Formula & Symmetry & Method & Remark & Second-order elastic constant C11 [GPa] & Second-order elastic constant C12 [GPa] & Second-order elastic constant C44 [GPa] \\
\hline
cubic elemental tantalum & Fm3̄m, #225 & LDA & doubtful: the cell is unstable against strain in DFT & 81.62 & 276.0 & 24.95 \\
cubic MnCoAlSn & F4̄3m, #216 & PET-OMat-S (machine-learned potential) & - & 64.32 & 116.2 & 22.29 \\